We ran DFT-r2SCAN on Gd₂Si₂O₇ (C2/m, no. 12) (at 20 GPa) (remark: without LO-TO splitting) and found that its highest optical phonon frequency at Γ is 1064 cm-1.